Relaxed structures from a DFT study of a Si dangling bond (backed by two Si and one O) near the interface of HfSiO4 on Si(001)

They can include metastable forms and reference structures, such as a clean host or a free molecule. Learned potentials proposed many of the starting structures, and made any amorphous part.

A reaction's end (H4Hf19O88Si123), relaxed in r2SCAN:
234
Lattice="10.8885 0 0 0 10.8885 0 -1.2979 0.0441 32.6726" pbc="T T T"
Si 2.443 3.084 0.143
O 3.556 6.794 0.074
O 9.228 1.426 0.159
O 1.019 3.911 0.292
Si 4.8 5.753 0.439
Si 5.616 10.24 0.446
Si 0.171 5.287 0.499
Si 8.083 2.504 0.627
Si 7.398 8.625 0.62
Si 10.294 0.299 0.685
Si 2.535 7.921 0.73
H 1.899 1.682 0.846
Si 9.263 4.216 1.731
Si 6.46 1.239 1.755
Si 3.772 4.103 1.845
Si 6.413 6.863 1.794
Si 3.832 9.523 1.853
Si 9.144 9.539 1.881
Si 0.972 1.309 2.1
Si 1.073 6.761 2.08
Si 5.149 2.688 3.114
Si 7.838 5.492 3.106
Si 10.59 2.897 3.241
Si 10.531 8.186 3.242
Si 7.839 0.03 3.267
Si 2.491 5.42 3.348
Si 5.111 8.152 3.284
Si 2.462 10.85 3.261
Si 6.519 4.075 4.489
Si 3.795 1.389 4.57
Si 9.242 1.43 4.561
Si 9.164 6.816 4.569
Si 1.058 9.515 4.598
Si 6.488 9.537 4.619
Si 1.078 4.115 4.675
Si 3.801 6.814 4.68
Si 10.599 0.042 5.92
Si 7.875 2.766 5.923
Si 5.193 5.424 5.939
Si 5.133 0.026 5.956
Si 2.428 2.71 5.975
Si 10.559 5.488 5.954
Si 2.412 8.18 5.989
Si 7.845 8.171 5.968
Si 1.061 1.362 7.337
Si 6.517 1.393 7.286
Si 3.804 4.092 7.299
Si 9.222 4.11 7.322
Si 1.037 6.829 7.323
Si 6.51 6.797 7.342
Si 3.775 9.557 7.337
Si 9.235 9.556 7.279
Si 7.869 0.017 8.639
Si 2.426 5.461 8.642
Si 2.419 0.015 8.712
Si -0.302 2.742 8.682
Si 5.166 2.746 8.657
Si 7.877 5.456 8.711
Si -0.305 8.205 8.663
Si 5.137 8.177 8.688
Si 3.818 1.398 10.024
Si 9.202 1.37 10.024
Si 1.089 4.11 10.022
Si 3.756 6.814 10.04
Si 9.24 6.849 10.04
Si 6.528 9.547 10.03
Si 6.498 4.091 10.061
Si 1.051 9.526 10.056
Si 5.173 0.035 11.381
Si 7.837 2.7 11.416
Si 2.485 2.778 11.379
Si -0.266 5.489 11.369
Si 5.129 5.47 11.403
Si 2.408 8.165 11.429
Si 7.875 8.188 11.417
Si -0.329 10.894 11.374
Si 1.095 1.377 12.627
Si 9.235 4.115 12.66
Si 3.819 9.556 12.717
Si 6.476 1.354 12.844
Si 3.819 4.121 12.824
Si 1.057 6.804 12.823
Si 6.484 6.829 12.763
Si 9.221 9.557 12.798
Si -0.238 2.757 13.925
Si 2.431 0.041 14.004
Si 7.844 5.4 14.043
Si 5.159 8.246 14.139
Si 5.144 2.746 14.239
Si 2.459 5.475 14.202
Si -0.332 8.174 14.164
Si 7.839 10.864 14.208
Si 9.309 1.45 15.291
Si 1.046 4.036 15.418
Si 9.078 6.823 15.432
Si 1.142 9.564 15.402
Si 3.659 1.38 15.505
Si 3.848 6.872 15.549
Si 6.595 4.074 15.578
Si 6.514 9.495 15.684
Si -0.139 0.195 16.606
Si -0.505 5.304 16.584
Si 5.615 5.877 16.715
Si 8.353 2.968 16.797
Si 2.729 8.529 16.823
Si 4.891 10.791 16.824
Si 2.005 2.445 16.888
Si 7.314 7.545 16.89
O 9.355 4.205 17.25
O 0.891 1.274 17.37
O 3.843 9.642 17.524
H 9.97 10.339 17.624
O 0.317 6.183 17.673
O 5.352 0.819 18.11
O 8.204 2.041 18.101
H 5.24 5.522 18.106
O 2.065 8.212 18.286
O 2.369 2.981 18.37
O 7.624 7.54 18.503
Hf 0.576 7.166 19.315
O 3.146 0.644 19.62
Si 4.779 1 19.607
O -0.315 0.452 19.841
O 9.908 8.566 19.774
Hf 3.189 9.417 19.897
Hf 8.835 1.723 19.959
Hf 1.513 2.099 19.985
O 9.805 5.886 20.008
O -0.12 3.263 20.148
O 4.15 7.733 20.084
O 5.086 2.448 20.229
O 7.506 0.389 20.303
O 4.33 5.047 20.251
O 1.941 6.251 20.323
O 1.266 9.214 20.35
Hf 8.236 7.293 20.368
O 8.317 3.638 20.45
Si -0.234 9.844 20.513
O 5.197 10.538 20.474
Si 9.707 4.39 20.723
Si 3.513 6.371 20.733
Si 4.24 3.62 21.009
O 2.699 3.17 21.095
O 7.595 8.99 21.275
Si 6.618 10.365 21.444
O 7.042 6.228 21.657
O 1.386 0.949 21.891
O 9.335 1.661 22.109
O 3.168 9.761 22.055
O -0.63 9.906 22.075
O 9.953 4.733 22.297
O 3.62 6.575 22.314
O 9.292 7.363 22.348
O 4.903 3.882 22.499
O 5.734 9.248 22.612
Si 2.668 0.296 22.719
O 6.915 0.572 22.656
O 3.839 1.351 22.923
Si 8.022 1.669 23.126
Si 9.658 6.038 23.223
Hf 7.344 8.006 23.201
Hf -0.181 0.395 23.32
Hf 6.552 5.041 23.329
Hf 4.13 8.193 23.329
O 7.341 3.113 23.367
O 5.735 6.967 23.904
O 2.079 7.995 24.02
O 8.247 5.904 24.057
O 1.853 10.901 24.107
Hf 4.585 2.68 24.199
O 0.041 6.187 24.184
O 8.907 0.996 24.357
O 7.845 9.14 24.668
Si 1.345 6.817 24.88
O 5.7 1.312 25.014
O -0.23 10.02 24.96
O 5.633 4.385 25.165
O 2.442 5.659 25.2
O 3.974 9.209 25.169
O 3.026 3.111 25.331
Hf 1.749 9.43 25.728
Hf 8.868 10.32 25.804
Si 2.545 4.392 26.204
O 0.973 7.674 26.204
Si 5.921 1.103 26.58
Si 4.537 9.275 26.693
O 7.452 0.672 26.928
O 1.091 4.27 26.94
O -1.044 1.171 26.96
O 5.679 8.188 27.067
O 5.051 10.746 27.073
Hf 5.732 4.431 27.211
O 1.215 10.623 27.226
O 5.641 2.501 27.304
O 3.614 4.634 27.429
O 8.998 9.174 27.414
O 3.173 9.091 27.531
O 7.65 4.723 27.739
Si 0.22 0.77 27.832
O 1.139 2.006 28.417
O 5.209 6.156 28.633
Si 5.82 7.662 28.621
Hf 8.42 1.097 28.683
Hf 0.625 4.09 28.787
O 9.588 3.209 28.887
Si 8.491 8.893 28.914
Si 8.671 4.604 28.989
O 7.402 7.681 29.004
O 3.549 0.828 29.069
O -0.898 5.614 29.064
O -0.579 0.295 29.196
O 5.285 3.829 29.532
O 7.852 10.268 29.474
Si 2.332 1.694 29.59
O 1.64 5.717 29.645
O 4.923 8.57 29.592
Hf 3.704 5.058 29.689
Hf 3.353 9.767 29.665
O 7.191 2.078 29.79
O 2.481 3.316 29.824
O -1.075 8.509 29.836
O 1.616 8.768 29.934
O 7.751 4.555 30.336
Si 6.57 3.41 30.425
Hf 0.199 7.02 30.402
O 1.597 0.669 30.628
Hf 0.207 10.109 30.758
O 3.971 5.391 31.589
O 3.845 10.244 31.568
O -0.902 6.081 31.734
H 6.535 8.272 31.925
O 6.114 3.196 31.953
O 0.399 8.438 32.07
O -1.052 10.797 32.055

A reaction's end (H4Hf19O88Si123), relaxed in r2SCAN:
234
Lattice="10.8885 0 0 0 10.8885 0 -1.2979 0.0441 32.6726" pbc="T T T"
Si 1.957 2.639 0.111
O 3.596 6.813 0.092
O 9.271 1.452 0.151
O 1.099 4.031 0.234
Si 4.869 5.814 0.426
Si 5.64 10.245 0.439
Si 0.153 5.328 0.488
Si 8.112 2.51 0.631
Si 7.451 8.663 0.617
Si 10.364 0.351 0.704
H 3.41 3.237 0.72
Si 2.558 7.936 0.728
Si 9.283 4.217 1.747
Si 6.493 1.238 1.756
Si 6.466 6.906 1.8
Si 3.849 9.544 1.845
Si 3.94 4.174 1.902
Si 9.192 9.582 1.882
Si 1.076 1.465 1.992
Si 1.08 6.78 2.066
Si 7.863 5.505 3.11
Si 2.458 0.021 3.193
Si 5.214 2.672 3.16
Si 10.578 2.854 3.25
Si 10.55 8.206 3.244
Si 7.853 0.025 3.278
Si 2.458 5.39 3.325
Si 5.117 8.161 3.275
Si 6.556 4.094 4.514
Si 3.798 1.384 4.566
Si 9.231 1.435 4.579
Si 3.806 6.794 4.647
Si 9.185 6.829 4.57
Si 6.494 9.536 4.621
Si 1.086 9.555 4.563
Si 1.06 4.089 4.672
Si 10.61 0.048 5.912
Si 7.883 2.767 5.948
Si 5.198 5.43 5.939
Si 5.138 0.027 5.954
Si 2.438 2.712 5.972
Si 10.572 5.492 5.952
Si 2.42 8.184 5.953
Si 7.856 8.175 5.968
Si 1.07 1.363 7.334
Si 6.514 1.396 7.294
Si 3.81 4.095 7.298
Si 9.237 4.116 7.329
Si 1.05 6.841 7.309
Si 6.518 6.802 7.341
Si 3.783 9.548 7.324
Si 9.248 9.562 7.275
Si 7.877 0.02 8.636
Si 2.434 5.47 8.636
Si -0.289 2.744 8.684
Si 5.166 2.749 8.662
Si 7.883 5.458 8.711
Si -0.297 8.207 8.658
Si 5.145 8.179 8.686
Si 2.427 10.898 8.702
Si 3.82 1.395 10.022
Si 9.209 1.373 10.023
Si 1.099 4.116 10.02
Si 3.764 6.817 10.039
Si 9.247 6.853 10.037
Si 6.536 9.55 10.027
Si 6.504 4.093 10.061
Si 1.058 9.527 10.053
Si 5.179 0.036 11.379
Si 7.843 2.702 11.416
Si 2.489 2.778 11.376
Si -0.26 5.491 11.366
Si 5.135 5.472 11.402
Si 2.414 8.167 11.428
Si 7.882 8.191 11.415
Si -0.323 10.895 11.372
Si 1.098 1.38 12.626
Si 9.241 4.117 12.659
Si 3.825 9.558 12.716
Si 6.482 1.355 12.843
Si 3.825 4.12 12.822
Si 1.062 6.806 12.822
Si 6.489 6.832 12.761
Si 9.226 9.558 12.797
Si -0.234 2.758 13.925
Si 2.436 0.043 14.002
Si 7.848 5.402 14.041
Si 5.164 8.247 14.139
Si 5.148 2.746 14.239
Si 2.463 5.475 14.2
Si -0.327 8.175 14.164
Si 7.844 10.865 14.207
Si 9.313 1.451 15.29
Si 1.05 4.037 15.418
Si 9.082 6.824 15.432
Si 1.146 9.566 15.401
Si 3.662 1.381 15.505
Si 3.852 6.873 15.548
Si 6.599 4.075 15.576
Si 6.517 9.496 15.685
Si -0.135 0.196 16.605
Si -0.503 5.304 16.584
Si 5.619 5.877 16.714
Si 8.356 2.967 16.795
Si 2.732 8.528 16.824
Si 4.893 10.792 16.825
Si 2.007 2.445 16.889
Si 7.317 7.545 16.89
O 9.358 4.204 17.25
O 0.894 1.274 17.371
O 3.845 9.641 17.525
H 9.973 10.338 17.622
O 0.318 6.184 17.673
O 5.351 0.819 18.112
O 8.203 2.041 18.1
H 5.243 5.521 18.105
O 2.067 8.211 18.287
O 2.37 2.981 18.372
O 7.624 7.538 18.504
Hf 0.574 7.167 19.315
O 3.144 0.643 19.622
Si 4.777 1 19.609
O -0.317 0.451 19.84
O 9.906 8.565 19.775
Hf 3.188 9.416 19.897
Hf 8.833 1.722 19.958
Hf 1.51 2.098 19.984
O 9.804 5.886 20.009
O -0.122 3.263 20.149
O 4.147 7.732 20.091
O 5.084 2.446 20.233
O 7.503 0.388 20.303
O 4.328 5.045 20.255
O 1.938 6.249 20.324
O 1.264 9.213 20.349
O 8.316 3.637 20.449
Hf 8.234 7.291 20.37
Si -0.236 9.843 20.513
O 5.195 10.537 20.475
Si 9.705 4.389 20.723
Si 3.509 6.369 20.737
Si 4.236 3.618 21.012
O 2.695 3.169 21.096
O 7.592 8.989 21.277
Si 6.615 10.365 21.446
O 7.039 6.225 21.659
O 1.382 0.948 21.892
O 9.332 1.659 22.107
O 3.164 9.76 22.057
O -0.632 9.904 22.075
O 9.949 4.732 22.298
O 3.613 6.571 22.318
O 9.288 7.362 22.351
O 4.896 3.879 22.505
O 5.731 9.248 22.613
Si 2.662 0.295 22.721
O 6.912 0.573 22.656
O 3.831 1.353 22.925
Si 8.019 1.671 23.124
Si 9.653 6.036 23.226
Hf 7.341 8.006 23.203
Hf -0.185 0.395 23.32
Hf 6.548 5.039 23.33
Hf 4.125 8.191 23.329
O 7.344 3.117 23.366
O 5.73 6.966 23.904
O 2.076 7.988 24.028
O 8.242 5.904 24.06
O 1.849 10.899 24.109
Hf 4.564 2.685 24.205
O 0.035 6.184 24.189
O 8.904 0.998 24.356
O 7.84 9.144 24.666
Si 1.336 6.814 24.889
O 5.688 1.319 25.013
O -0.235 10.022 24.962
O 5.621 4.384 25.168
O 2.427 5.653 25.221
O 3.971 9.206 25.167
O 3.006 3.107 25.344
Hf 1.744 9.428 25.733
Hf 8.863 10.324 25.803
Si 2.525 4.384 26.223
O 0.961 7.676 26.209
Si 5.917 1.103 26.576
Si 4.533 9.268 26.691
O 7.453 0.688 26.92
O -1.045 1.171 26.962
O 1.076 4.265 26.966
O 5.658 8.164 27.067
O 5.071 10.73 27.065
Hf 5.719 4.425 27.213
O 1.198 10.607 27.241
O 5.626 2.497 27.305
O 3.597 4.619 27.448
O 8.978 9.172 27.41
O 3.165 9.102 27.524
O 7.638 4.712 27.74
Si 0.213 0.766 27.838
O 1.147 1.996 28.415
O 5.197 6.142 28.643
Si 5.799 7.652 28.626
Hf 8.41 1.097 28.684
Hf 0.612 4.067 28.814
O 9.572 3.195 28.894
Si 8.471 8.891 28.909
O 3.58 0.833 29.043
Si 8.657 4.592 28.991
O 7.382 7.679 29.006
O -0.909 5.597 29.071
O -0.59 0.307 29.206
O 5.267 3.812 29.544
O 7.839 10.267 29.471
Si 2.35 1.675 29.572
O 4.896 8.562 29.588
Hf 3.693 5.043 29.696
O 1.623 5.69 29.674
Hf 3.331 9.774 29.666
O 7.177 2.07 29.793
O -1.086 8.506 29.822
O 2.467 3.289 29.872
O 1.606 8.734 29.924
O 7.737 4.546 30.337
Si 6.557 3.399 30.432
Hf 0.176 7.01 30.398
O 1.645 0.581 30.566
Hf 0.194 10.082 30.743
O 4.002 5.41 31.586
O 3.87 10.246 31.562
O -0.989 6.142 31.727
H 6.574 8.288 31.924
O 6.114 3.191 31.965
O 0.411 8.422 32.065
O -1.04 10.777 32.056

A reaction's end (H4Hf19O88Si123), relaxed in HSE06:
234
Lattice="10.8885 0 0 0 10.8885 0 -1.2979 0.0441 32.6726" pbc="T T T"
O 3.561 6.794 0.108
O 9.232 1.419 0.188
Si 2.449 3.081 0.163
O 1.026 3.907 0.326
Si 0.176 5.279 0.521
Si 4.799 5.75 0.459
Si 5.611 10.239 0.47
Si 8.088 2.498 0.64
Si 10.294 0.292 0.712
Si 2.534 7.918 0.746
Si 7.391 8.63 0.652
H 1.91 1.678 0.894
Si 9.265 4.211 1.746
Si 6.462 1.238 1.77
Si 6.411 6.861 1.813
Si 3.771 4.104 1.866
Si 3.83 9.517 1.873
Si 9.139 9.54 1.908
Si 0.972 1.308 2.121
Si 1.072 6.76 2.097
Si 5.152 2.687 3.127
Si 7.84 5.49 3.118
Si 7.837 0.033 3.286
Si 10.589 2.899 3.256
Si 5.11 8.148 3.299
Si 10.529 8.185 3.259
Si 2.465 10.846 3.279
Si 2.492 5.421 3.364
Si 6.522 4.073 4.499
Si 3.798 1.387 4.582
Si 9.242 1.432 4.573
Si 9.164 6.813 4.581
Si 1.058 9.512 4.61
Si 6.487 9.535 4.63
Si 1.079 4.116 4.687
Si 3.801 6.814 4.694
Si 10.599 0.042 5.926
Si 7.876 2.766 5.932
Si 5.196 5.422 5.945
Si 5.133 0.025 5.964
Si 2.429 2.709 5.981
Si 10.56 5.487 5.962
Si 2.412 8.179 5.999
Si 7.845 8.17 5.975
Si 1.062 1.36 7.34
Si 6.518 1.391 7.29
Si 3.806 4.091 7.301
Si 9.224 4.11 7.328
Si 1.038 6.827 7.328
Si 6.511 6.795 7.346
Si 3.775 9.557 7.342
Si 9.237 9.554 7.282
Si 7.871 0.015 8.638
Si 2.429 5.459 8.641
Si 2.42 0.015 8.713
Si -0.3 2.74 8.681
Si 5.167 2.745 8.657
Si 7.878 5.455 8.712
Si -0.304 8.204 8.663
Si 5.138 8.175 8.687
Si 3.818 1.397 10.02
Si 9.204 1.368 10.02
Si 1.092 4.107 10.017
Si 3.758 6.813 10.036
Si 9.242 6.848 10.036
Si 6.53 9.544 10.025
Si 6.499 4.089 10.058
Si 1.052 9.525 10.053
Si 5.174 0.034 11.37
Si 7.838 2.697 11.409
Si 2.487 2.777 11.373
Si -0.264 5.486 11.357
Si 5.13 5.469 11.395
Si 2.41 8.164 11.422
Si 7.877 8.187 11.409
Si -0.329 10.893 11.368
Si 1.096 1.377 12.617
Si 9.237 4.114 12.646
Si 3.823 9.555 12.704
Si 6.476 1.351 12.832
Si 3.822 4.12 12.814
Si 1.059 6.799 12.809
Si 6.485 6.828 12.751
Si 9.22 9.555 12.787
Si -0.239 2.757 13.91
Si 2.437 0.041 13.987
Si 7.846 5.399 14.026
Si -0.33 8.169 14.143
Si 5.163 8.245 14.123
Si 5.147 2.746 14.224
Si 2.462 5.475 14.188
Si 7.834 10.859 14.193
Si 9.302 1.447 15.268
Si 1.048 4.037 15.399
Si 9.079 6.821 15.412
Si 1.146 9.556 15.372
Si 3.663 1.381 15.488
Si 3.854 6.875 15.528
Si 6.601 4.072 15.558
Si 6.512 9.489 15.671
Si -0.139 0.186 16.563
Si -0.504 5.304 16.561
Si 5.622 5.877 16.688
Si 8.356 2.964 16.779
Si 2.732 8.531 16.803
Si 4.889 10.791 16.811
Si 1.999 2.436 16.862
Si 7.321 7.542 16.875
O 9.357 4.202 17.214
O 0.894 1.259 17.309
O 3.837 9.646 17.504
H 9.98 10.335 17.592
O 0.304 6.181 17.658
O 5.348 0.811 18.101
O 8.214 2.054 18.094
H 5.237 5.516 18.074
O 2.345 2.962 18.35
O 2.068 8.211 18.262
O 7.638 7.535 18.484
Hf 0.587 7.165 19.292
O 3.156 0.65 19.62
Si 4.787 1.003 19.6
O -0.318 0.451 19.827
O 9.921 8.563 19.764
Hf 3.197 9.423 19.886
Hf 8.837 1.728 19.952
Hf 1.527 2.111 19.991
O 9.815 5.888 20.006
O 4.152 7.739 20.059
O 5.091 2.454 20.216
O -0.113 3.263 20.154
O 4.346 5.057 20.25
O 7.504 0.4 20.303
O 1.956 6.257 20.3
O 1.274 9.22 20.323
O 8.332 3.643 20.447
Hf 8.245 7.296 20.355
Si -0.224 9.845 20.496
O 5.203 10.545 20.47
Si 9.719 4.394 20.721
Si 3.521 6.383 20.717
Si 4.256 3.629 21.002
O 2.716 3.184 21.085
O 7.595 8.992 21.263
Si 6.624 10.368 21.438
O 7.06 6.236 21.657
O 1.391 0.956 21.886
O 3.172 9.769 22.049
O 9.335 1.656 22.105
O -0.612 9.907 22.056
O 9.963 4.741 22.293
O 3.624 6.606 22.293
O 9.296 7.367 22.339
O 4.916 3.882 22.493
O 5.742 9.251 22.606
Si 2.667 0.3 22.713
O 6.924 0.567 22.655
O 3.827 1.359 22.933
Si 8.026 1.667 23.123
Si 9.665 6.046 23.214
Hf 7.351 8.008 23.188
Hf -0.182 0.392 23.31
Hf 6.568 5.04 23.325
Hf 4.138 8.201 23.333
O 7.349 3.109 23.364
O 5.743 6.968 23.887
O 8.258 5.909 24.049
O 2.093 7.992 24.032
O 1.845 10.898 24.093
Hf 4.579 2.691 24.199
O 0.048 6.197 24.171
O 8.913 0.994 24.351
O 7.863 9.128 24.663
Si 1.343 6.821 24.884
O 5.686 1.323 25.021
O -0.233 10.03 24.954
O 5.641 4.387 25.16
O 2.43 5.663 25.218
O 3.967 9.215 25.181
O 3.026 3.126 25.333
Hf 1.74 9.437 25.724
Hf 8.864 10.317 25.803
Si 2.542 4.394 26.215
O 0.959 7.684 26.196
Si 5.917 1.108 26.581
Si 4.52 9.289 26.707
O 7.444 0.667 26.924
O -1.057 1.169 26.975
O 1.096 4.26 26.953
O 5.651 8.195 27.082
O 5.043 10.758 27.077
Hf 5.731 4.435 27.213
O 1.202 10.64 27.211
O 5.653 2.507 27.305
O 3.616 4.632 27.435
O 8.99 9.181 27.423
O 3.157 9.114 27.541
O 7.645 4.727 27.747
Si 0.21 0.768 27.841
O 1.124 2.001 28.436
O 5.198 6.156 28.641
Si 5.8 7.665 28.631
Hf 8.412 1.092 28.684
Hf 0.616 4.086 28.794
O 9.58 3.208 28.887
Si 8.481 8.895 28.919
Si 8.664 4.597 28.994
O 7.382 7.694 29.005
O 3.531 0.827 29.098
O -0.906 5.604 29.079
O -0.587 0.289 29.202
O 5.283 3.832 29.549
O 7.849 10.268 29.481
Si 2.312 1.69 29.61
O 4.9 8.563 29.603
Hf 3.697 5.049 29.708
O 1.628 5.71 29.659
Hf 3.341 9.769 29.693
O 7.189 2.079 29.791
O 2.463 3.312 29.834
O -1.09 8.501 29.845
O 1.6 8.775 29.948
O 7.748 4.549 30.339
Si 6.57 3.404 30.433
Hf 0.184 7.012 30.416
O 1.578 0.663 30.642
Hf 0.187 10.102 30.771
O 3.955 5.386 31.607
O 3.838 10.242 31.595
O -0.899 6.07 31.756
O 6.127 3.186 31.963
H 6.532 8.28 31.959
O 0.402 8.426 32.079
O -1.055 10.779 32.088
